Calculated properties

We ran hybrid DFT (HSE06) on NbNi2 in P6/mmm (at 12 gigapascals) (remark: without LO-TO splitting) and found that its highest-frequency Γ mode without LO–TO splitting is 307 1/cm. When AgCu2AuSn2 in I4mm (+5.4% shear strain between [110] and [001]) is calculated with HISS+SOC, the density of states within about 0.2 eV of the Fermi energy is 0.260 states/eV per atom. When Hf2CN in P4/nmm is calculated with DFT (r2SCAN), the V/N is 12.1 Å³/atom. When Ca2SnBi in P4/mmm is calculated with PBEsol+D3, the calculated energy band gap is 0.00 eV. We ran hybrid DFT (HSE06) on CrGaV2O8 in C2/m and found that its E_form is -2.30 eV per atom. When Hg2Zn4S3Se3 in P3m1 is calculated with DFT-PBEsol, the bulk modulus B0 is 65 GPa. We ran rigid-ion Morse (force field) on Sr2Mg3O5 in Immm (uniaxial ε_[001] = +1.6%, ε⊥ = 0) (remark: without LO-TO splitting) and found that its highest-frequency Γ mode without LO–TO splitting is 615 1/cm. When C6Br4O6Ru2 in C2/m is calculated with HSE06+D3(BJ), the lowest Γ-point phonon frequency excluding acoustic modes (imaginary reported as negative) is 31.78 1/cm. We ran DFT (r2SCAN) on V6WO12 in R-3 (remark: doubtful: two programs disagree under PBEsol) and found that its largest single-site spin moment (m_max) is 1.604 Bohr magnetons. When Ba2CaTe3 in P-3m1 is calculated with DFT (LDA), the calculated Eg (direct) is 1.970 eV. When InGaTe in P3m1 (ε_[0001] = -2%, uniaxial) is calculated with AM05, the density of states within about 0.2 eV of the Fermi energy is 0.311 states/eV per atom and the Fermi-surface average of vF is 7.582 10⁵ m/s. When Hf2N2S in I4/mmm is calculated with WC, the E_form is -1.83 eV per atom.